DFT results

harmonic transition-state theory on rev-vdW-DF2 run on reaction Ru(C2H5)Cp(CO)2* → Ru(C2H5)Cp(CO)* + CO* on Ru(0001) precovered with 5.0 C2H5 per nm², supercell area of 1.59 nm² (remark: this method missed its lab check on clean surfaces' barriers; the layer rearranges into a higher form than its reference, and a lower one may exist; the search may have missed a lower arrangement of the layer; may be too fast, as any rise to the separated fragments isn't counted) finished: log10 of the forward rate coefficient in s⁻¹ at 200 °C = 6.6, log10 of the forward rate coefficient in s⁻¹ at 300 °C = 7.8, log10 of the forward rate coefficient in s⁻¹ at 400 °C = 8.6, log10 γ (reaction probability per gas-phase collision with the surface, no blocking by the layer, 300 °C) = -3.7
harmonic transition-state theory on RPBE//rev-vdW-DF2 run on decomposition of *CCC to *C2 and *C over IrSi(011) with Si termination (axis convention b < a < c) finished: log10 of the forward rate coefficient in s⁻¹ at 200 °C = -3.9, log10 of the forward rate coefficient in s⁻¹ at 300 °C = -0.9, log10 of the forward rate coefficient in s⁻¹ at 400 °C = 1.2, log10 of the site-normalized backward rate constant in s⁻¹ at unit coverages, 300 °C = 5.4
harmonic transition-state theory on r2SCAN+rVV10//rev-vdW-DF2 run on the reaction SiH2OCH(CH2N(CH3)2)(CH3)* → SiHOCH(CH2N(CH3)2)(CH3)* + H* on Ni/Si-terminated NiSi(010) (axes b < a < c) (remark: the same calculation in rev-vdW-DF2 missed its lab check on barriers; further bonds break past the saddle) finished: log10 of the forward rate coefficient in s⁻¹ at 200 °C = 9.9, log10 of the forward rate coefficient in s⁻¹ at 300 °C = 10.5, log10 of the forward rate coefficient in s⁻¹ at 400 °C = 11.0, log10 of the site-normalized backward rate constant in s⁻¹ at unit coverages, 300 °C = 5.8
harmonic transition-state theory on RPBE//rev-vdW-DF2 run on the reaction TiCp(NH)Cl3* → TiCp(NH)Cl2* + Cl* on N/Ti-terminated TiN(100) finished: log10 of the forward rate coefficient in s⁻¹ at 200 °C = 9.8, log10 of the forward rate coefficient in s⁻¹ at 300 °C = 10.4, log10 of the forward rate coefficient in s⁻¹ at 400 °C = 10.8, log10 of the site-normalized backward rate constant in s⁻¹ at unit coverages, 300 °C = 6.8
harmonic transition-state theory on optB88-vdW//rev-vdW-DF2 run on surface reaction Ti(CH3)I3* + H* → TiI3* + CH4* on the Al-terminated Al3Ti(110) surface (remark: the same calculation in rev-vdW-DF2 missed its lab check on barriers; a lower path, on which other bonds change too, may exist) finished: log10 of the forward rate coefficient in s⁻¹ per surface site at 200 °C, for unit coverages of the reactants = 1.0, log10 of the forward rate coefficient in s⁻¹ per surface site at 300 °C, for unit coverages of the reactants = 3.3, log10 of the forward rate coefficient in s⁻¹ per surface site at 400 °C, for unit coverages of the reactants = 4.9, log10 of the site-normalized backward rate constant in s⁻¹ at unit coverages, 300 °C = -3.1
harmonic transition-state theory on r2SCAN+rVV10//rev-vdW-DF2 run on the reaction SiCH3* → CH3* + Si* on Si-terminated hexagonal MoSi2(10-11) (remark: the same calculation in rev-vdW-DF2 missed its lab check on barriers) finished: log10 of the forward rate coefficient in s⁻¹ at 200 °C = -4.9, log10 of the forward rate coefficient in s⁻¹ at 300 °C = -1.9, log10 of the forward rate coefficient in s⁻¹ at 400 °C = 0.2, log10 of the site-normalized backward rate constant in s⁻¹ at unit coverages, 300 °C = -1.4
harmonic transition-state theory on RPBE//rev-vdW-DF2 run on the reaction CH2C(O)CHCHCHCH* → CHCHCHCHC(CH)O* + H* on Ir(211) finished: log10 of the forward rate coefficient in s⁻¹ at 200 °C = 5.9, log10 of the forward rate coefficient in s⁻¹ at 300 °C = 7.2, log10 of the forward rate coefficient in s⁻¹ at 400 °C = 8.1, log10 of the site-normalized backward rate constant in s⁻¹ at unit coverages, 300 °C = 5.1
harmonic transition-state theory on optB88-vdW//rev-vdW-DF2 run on reaction Mo(CH3C(CH2)(CH3)N)((CH3)3CN)(N(CH3)2)2* → Mo((CH3)3CN)(N(CH3)2)2* + CH3C(CH2)(CH3)N* on Mo(110) (remark: the same calculation in rev-vdW-DF2 missed its lab check on barriers; only an estimate, as no saddle converged) finished: log10 of the forward rate coefficient in s⁻¹ at 200 °C = 4.8, log10 of the forward rate coefficient in s⁻¹ at 300 °C = 6.4, log10 of the forward rate coefficient in s⁻¹ at 400 °C = 7.5, log10 of the site-normalized backward rate constant in s⁻¹ at unit coverages, 300 °C = -8.2
harmonic transition-state theory on RPBE//rev-vdW-DF2 run on reaction Ta((CH3)3CN)* → Ta(CH3C(CH2)(CH3)N)* + H* on Al-terminated Al3Ta(110) (remark: the barrier may be too low, as DFT didn't follow the whole path) finished: log10 of the forward rate coefficient in s⁻¹ at 200 °C = 1.8, log10 of the forward rate coefficient in s⁻¹ at 300 °C = 3.6, log10 of the forward rate coefficient in s⁻¹ at 400 °C = 4.9, log10 of the site-normalized backward rate constant in s⁻¹ at unit coverages, 300 °C = 9.7
harmonic transition-state theory on optB88-vdW//rev-vdW-DF2 run on reaction Pt(cod)* → Pt* + cod* on Si-terminated PtSi(011) (axes b < a < c), cod: 1,5-cyclooctadiene (remark: the same calculation in rev-vdW-DF2 missed its lab check on barriers; the saddle has no imaginary mode on a rigid slab) finished: log10 of the forward rate coefficient in s⁻¹ at 200 °C = -5.0, log10 of the forward rate coefficient in s⁻¹ at 300 °C = -2.0, log10 of the forward rate coefficient in s⁻¹ at 400 °C = 0.2, log10 of the site-normalized backward rate constant in s⁻¹ at unit coverages, 300 °C = 1.6
harmonic transition-state theory on optB88-vdW//rev-vdW-DF2 run on the reaction SiH2F* → SiH2* + F* on Si-terminated MnP-type RhSi(011) (axes b < a < c) (remark: the same calculation in rev-vdW-DF2 missed its lab check on barriers) finished: log10 of the forward rate coefficient in s⁻¹ at 200 °C = 10.7, log10 of the forward rate coefficient in s⁻¹ at 300 °C = 11.1, log10 of the forward rate coefficient in s⁻¹ at 400 °C = 11.3, log10 of the site-normalized backward rate constant in s⁻¹ at unit coverages, 300 °C = 8.4
harmonic transition-state theory on RPBE//rev-vdW-DF2 run on decomposition CH3NCH2* → CH2NCH2* + H* over Ni-terminated δ-Ni2Si(100), indexed with b < a < c finished: log10 of the forward rate coefficient in s⁻¹ at 200 °C = 3.3, log10 of the forward rate coefficient in s⁻¹ at 300 °C = 4.8, log10 of the forward rate coefficient in s⁻¹ at 400 °C = 5.8, log10 of the site-normalized backward rate constant in s⁻¹ at unit coverages, 300 °C = 9.8, log10 of the reactive sticking coefficient at 300 °C = -5.3
harmonic transition-state theory on rev-vdW-DF2 run on conversion of Al(N(CH3)2)3* and ScBr3* into Al(N(CH3)2)3Br* and ScBr2* on aluminum/scandium-terminated Al3Sc(111) (remark: this method missed its lab check on barriers) finished: log10 of the forward rate coefficient in s⁻¹ per surface site at 200 °C, for unit coverages of the reactants = -1.0, log10 of the forward rate coefficient in s⁻¹ per surface site at 300 °C, for unit coverages of the reactants = 1.3, log10 of the forward rate coefficient in s⁻¹ per surface site at 400 °C, for unit coverages of the reactants = 3.0, log10 of the site-normalized backward rate constant in s⁻¹ at unit coverages, 300 °C = 11.3
harmonic transition-state theory on optB88-vdW//rev-vdW-DF2 run on reaction Rh(EtCp)* + O* → Rh* + cyclo[C(CH2CH3)(O)CHCHCHCH]* on Rh(111) (remark: the same calculation in rev-vdW-DF2 missed its lab check on barriers; the saddle is only one stage's, and another may be higher; a much lower path may exist; DFT didn't follow the whole path) finished: log10 of the forward rate coefficient in s⁻¹ per surface site at 200 °C, for unit coverages of the reactants = -6.9, log10 of the forward rate coefficient in s⁻¹ per surface site at 300 °C, for unit coverages of the reactants = -3.6, log10 of the forward rate coefficient in s⁻¹ per surface site at 400 °C, for unit coverages of the reactants = -1.3, log10 of the site-normalized backward rate constant in s⁻¹ at unit coverages, 300 °C = 8.2
harmonic transition-state theory on RPBE//rev-vdW-DF2 run on MoH2* dissociation to MoH* and H* on the Mo/N termination of β-Mo2N(001) finished: log10 of the forward rate coefficient in s⁻¹ at 200 °C = 6.2, log10 of the forward rate coefficient in s⁻¹ at 300 °C = 7.5, log10 of the forward rate coefficient in s⁻¹ at 400 °C = 8.5, log10 of the site-normalized backward rate constant in s⁻¹ at unit coverages, 300 °C = 11.7
harmonic transition-state theory on RPBE//rev-vdW-DF2 run on cleavage of fluorine from surface-bound CF2C(O)CC(CF3)O, with CF3C(O)CC(CF)O and F both staying adsorbed, on θ-CuAl2(001) terminated by aluminum (remark: the surface itself rearranges) finished: log10 of the forward rate coefficient in s⁻¹ at 200 °C = 9.0, log10 of the forward rate coefficient in s⁻¹ at 300 °C = 9.7, log10 of the forward rate coefficient in s⁻¹ at 400 °C = 10.2, log10 of the site-normalized backward rate constant in s⁻¹ at unit coverages, 300 °C = -8.4
harmonic transition-state theory on rev-vdW-DF2 run on the reaction Al(CH3CH(CH2)CH3)Cl2* → AlCl2* + CH3CH(CH2)CH3* on Al/Ni-terminated NiAl(110) (remark: this method missed its lab check on barriers) finished: log10 of the forward rate coefficient in s⁻¹ at 200 °C = 5.1, log10 of the forward rate coefficient in s⁻¹ at 300 °C = 6.5, log10 of the forward rate coefficient in s⁻¹ at 400 °C = 7.4, log10 of the site-normalized backward rate constant in s⁻¹ at unit coverages, 300 °C = 10.5, log10 of the reactive sticking coefficient at 300 °C = 0.0
harmonic transition-state theory on r2SCAN+rVV10//rev-vdW-DF2 run on elementary step SiH2F2* → SiH2F* + F* on the Ru/Si-terminated (110) surface of RuSi in the CsCl structure type (remark: the same calculation in rev-vdW-DF2 missed its lab check on barriers; it probably has a faster way to split) finished: log10 of the forward rate coefficient in s⁻¹ at 200 °C = -0.8, log10 of the forward rate coefficient in s⁻¹ at 300 °C = 1.6, log10 of the forward rate coefficient in s⁻¹ at 400 °C = 3.3, log10 of the site-normalized backward rate constant in s⁻¹ at unit coverages, 300 °C = 9.5, log10 of the reactive sticking coefficient at 300 °C = 0.0
harmonic transition-state theory on optB88-vdW//rev-vdW-DF2 run on the reaction WH2Cp2* + H* → WH2(Cp)* + CpH* on W(110) (remark: the same calculation in rev-vdW-DF2 missed its lab check on barriers; the barrier may be far too high, as the path may not begin at the reactant's lowest pose; only an estimate, as no saddle converged) finished: log10 of the forward rate coefficient in s⁻¹ per surface site at 200 °C, for unit coverages of the reactants = -4.5, log10 of the forward rate coefficient in s⁻¹ per surface site at 300 °C, for unit coverages of the reactants = -1.5, log10 of the forward rate coefficient in s⁻¹ per surface site at 400 °C, for unit coverages of the reactants = 0.7, log10 of the site-normalized backward rate constant in s⁻¹ at unit coverages, 300 °C = 1.2
harmonic transition-state theory on optB88-vdW//rev-vdW-DF2 run on CFCOH* → CFCO* + H* on Cu(111) (remark: the same calculation in rev-vdW-DF2 missed its lab check on barriers) finished: log10 of the forward rate coefficient in s⁻¹ at 200 °C = -0.2, log10 of the forward rate coefficient in s⁻¹ at 300 °C = 2.2, log10 of the forward rate coefficient in s⁻¹ at 400 °C = 3.9, log10 of the site-normalized backward rate constant in s⁻¹ at unit coverages, 300 °C = 4.0, log10 of the reactive sticking coefficient at 300 °C = 0.0
harmonic transition-state theory on optB88-vdW//rev-vdW-DF2 run on O2* → 2 O* on the Si-terminated (10-12) surface of NbSi2 (remark: the same calculation in rev-vdW-DF2 missed its lab check on barriers; it probably has a faster way to split; no saddle, as the path falls straight to the products) finished: log10 of the forward rate coefficient in s⁻¹ at 200 °C = 13.0, log10 of the forward rate coefficient in s⁻¹ at 300 °C = 13.1, log10 of the forward rate coefficient in s⁻¹ at 400 °C = 13.1, log10 of the reactive sticking coefficient at 300 °C = 0.0
harmonic transition-state theory on rev-vdW-DF2 run on H atom transfer from adsorbed CH3CHCHC to the Si-terminated (112) surface of tetragonal WSi2, leaving CH2CHCHC* (remark: this method missed its lab check on barriers) finished: log10 of the forward rate coefficient in s⁻¹ at 200 °C = 1.6, log10 of the forward rate coefficient in s⁻¹ at 300 °C = 3.6, log10 of the forward rate coefficient in s⁻¹ at 400 °C = 5.0
harmonic transition-state theory on rev-vdW-DF2 run on reaction SiC* → C* + Si* on Si-terminated NiSi2(111) (remark: this method missed its lab check on barriers; the surface itself rearranges) finished: log10 of the forward rate coefficient in s⁻¹ at 200 °C = 3.0, log10 of the forward rate coefficient in s⁻¹ at 300 °C = 4.7, log10 of the forward rate coefficient in s⁻¹ at 400 °C = 5.9, log10 of the site-normalized backward rate constant in s⁻¹ at unit coverages, 300 °C = 6.8
harmonic transition-state theory on rev-vdW-DF2 run on reaction TiF* + H* → Ti* + HF* on Si/Ti-terminated C54-TiSi2(131) (axes a < b < c) (remark: this method missed its lab check on barriers; only an estimate, as no saddle converged) finished: log10 of the forward rate coefficient in s⁻¹ per surface site at 200 °C, for unit coverages of the reactants = -7.5, log10 of the forward rate coefficient in s⁻¹ per surface site at 300 °C, for unit coverages of the reactants = -3.8, log10 of the forward rate coefficient in s⁻¹ per surface site at 400 °C, for unit coverages of the reactants = -1.1, log10 of the site-normalized backward rate constant in s⁻¹ at unit coverages, 300 °C = 13.1